Calculated properties

Q: What does a collision-limit estimate on ωB97M(2)//PBE0-D3(BJ) give for the gas-phase reaction V(CF3)Cl3 → VCl3 + CF3 (remark: not checked against measurements)?
A: The maximum possible log10 k∞ at 200 °C, k∞ in s⁻¹ is -0.1, the maximum possible log10 k∞ at 300 °C, k∞ in s⁻¹ is 3.3 and the maximum possible log10 k∞ at 400 °C, k∞ in s⁻¹ is 5.6.

Q: What does a collision-limit estimate on CCSD(T)//PBE0-D3(BJ) give for the gas-phase reaction TaCl2(NMe2)3 → TaCl(NMe2)3 + Cl (remark: not checked against measurements)?
A: The maximum possible log10 k∞ at 200 °C, k∞ in s⁻¹ is -27.7, the maximum possible log10 k∞ at 300 °C, k∞ in s⁻¹ is -19.9 and the maximum possible log10 k∞ at 400 °C, k∞ in s⁻¹ is -14.4.

Task: estimate the a collision-limit estimate on ωB97M-V//PBE0-D3(BJ) result for the gas-phase reaction GeMe2(OH)2 → GeMe(OH)2 + Me (remark: not checked against measurements).
Answer: maximum possible log10 k∞ at 200 °C, k∞ in s⁻¹ -18.1, maximum possible log10 k∞ at 300 °C, k∞ in s⁻¹ -11.7 and maximum possible log10 k∞ at 400 °C, k∞ in s⁻¹ -7.2

Q: What does a collision-limit estimate on CCSD(T)//PBE0-D3(BJ) give for the gas-phase reaction CF4 → CF3 + F (remark: not checked against measurements)?
A: The maximum possible log10 k∞ at 200 °C, k∞ in s⁻¹ is -41.2, the maximum possible log10 k∞ at 300 °C, k∞ in s⁻¹ is -30.8 and the maximum possible log10 k∞ at 400 °C, k∞ in s⁻¹ is -23.5.